Calculated properties

[optPBE-vdW] tetragonal BaCrNiAs₂ [I4̄m2], under an applied pressure of 4 GPa: mean atomic volume = 20 Å³ per atom
[hybrid DFT (HSE06)] Ca3Ni2O5 [Immm]: highest spin moment of any atom = 0.001 μB
[DFT (r2SCAN)] orthorhombic Cu₅Ga [Cmmm], (001)-plane biaxial strain: -1%: mean atomic volume = 12 Å³ per atom
[DFT (r2SCAN)] orthorhombic InGa₂Al₂As₅ [Imm2]: calculated energy band gap = 1.3 eV
[BEEF-vdW] ScTiP2 [R-3m], at 15 GPa: mean atomic volume = 15 Å³ per atom
[MS-B86bl] InGa2BSb4 [Pm], +3% biaxial strain in the (001) plane, other dimensions held (remark: doubtful: the average over energy may be far from the value at the Fermi level itself, and can even change the other way): electronic DOS in a window of about ±0.2 eV centered on the Fermi energy = 0.062 states/eV per atom
[r2SCAN+D4] trigonal Cs₂LaAgI₆ [P3̄m1]: mean atomic volume = 45 Å³ per atom
[BEEF-vdW] orthorhombic Ag₂ZnIn [Cmmm]: lowest Γ-point phonon frequency excluding acoustic modes (imaginary reported as negative) = 15.84 cm^-1
[DFT (PBEsol)] orthorhombic AgAsS [Pnma]: lowest Γ-point phonon frequency excluding acoustic modes (imaginary reported as negative) = 19.98 cm^-1
[DFT (PBEsol)] tetragonal BaScNi₂Si₂ [P4mm]: mean atomic volume = 19 Å³ per atom
[SevenNet-0 (machine-learned potential)] La2CuSi [Amm2]: incompressibility = 54 GPa
[WC] In4AlN2As3 [R3m], on the lattice of Ga4AlN2As3: electronic DOS in a window of about ±0.2 eV centered on the Fermi energy = 0.127 states/eV per atom
[hybrid DFT (HSE06)] trigonal NaInTe₂ [P3̄m1] (remark: doubtful: it includes the strain energy of another functional's geometry): formation energy per atom = -0.7 eV atom⁻¹
[hybrid DFT (HSE06)] orthorhombic MgCu₂O₃ [Pmmn]: formation energy per atom = -1.2 eV atom⁻¹
[SevenNet-0 (machine-learned potential)] VMn2Al [Fm-3m]: lowest Γ-point phonon frequency excluding acoustic modes (imaginary reported as negative) = 141.6 cm^-1
[DFT (PBEsol)] NaInSiF6 [P312]: formation energy per atom = -2.8 eV atom⁻¹
[PET-OMat-S (machine-learned potential)] Gd2B [R-3m]: elastic constant C44 = 6.25 GPa, Poisson's ratio from the Hill-averaged bulk and shear moduli = 0.350, polycrystalline longitudinal elastic wave velocity vl = 2.691 km/s, polycrystalline shear wave velocity = 1.294 km/s, Debye temperature from elastic constants = 146.1 K
[DFT (r2SCAN)] tetragonal V₂W₂CN [I4̄m2]: ρph(300 K) in the ab plane = 25.28 μΩ-cm, phonon contribution to the c-axis resistivity at 300 K = 30.23 μΩ-cm, e-ph coupling constant = 0.482, electronic mean free path at T = 300 K = 4.441 nm
[DFT (r2SCAN)] cubic TaCr₂Mn [F4̄3m], +2.4% (111) biaxial strain, out-of-plane dimension fixed: mean NN distance = 2.540 Å, shortest bond length from Cr to its first coordination sphere = 2.530 Å, distance from Cr to its farthest first-shell neighbor = 2.609 Å
[SevenNet-0+D3(BJ) (machine-learned potential)] monoclinic Na₃YP₂O₈ [C2/m]: mean atomic volume = 12 Å³ per atom
[HISS+SOC] rhombohedral ordered MgS₀.₅Te₀.₅ [R3m], under +3% shear between [11̄00] and [0001]: calculated energy band gap = 2.4 eV
[SevenNet-l3i5 (machine-learned potential)] trigonal Ti₂Os [P3̄m1] (remark: without LO-TO splitting): maximum zone-center phonon frequency (no LO-TO splitting) = 258 cm^-1
[DFT (r2SCAN)] Sc2CuGa3 [P3m1]: formation energy per atom = -0.6 eV atom⁻¹
[DFT (PBEsol)] tetragonal HfNb₂Mo₃ [P4/mmm]: basal-plane resistivity scaling figure of merit (ρ0λ) = 5.745 10⁻¹⁶ Ω m², ρ0λ along c = 7.947 10⁻¹⁶ Ω m², Poisson's ratio from the Hill-averaged bulk and shear moduli = 0.369, polycrystalline longitudinal elastic wave velocity vl = 5.152 km/s, polycrystalline shear wave velocity = 2.349 km/s, Debye temperature from elastic constants = 308.2 K